a search for hops corrected in HSE06 (with a learned potential, which alone relaxed some or all structures) predicts that CaZn₂F₆ [P3̄1m, #162] has a migration barrier for F by vacancies in all three directions, by HSE06 of 0.852 eV.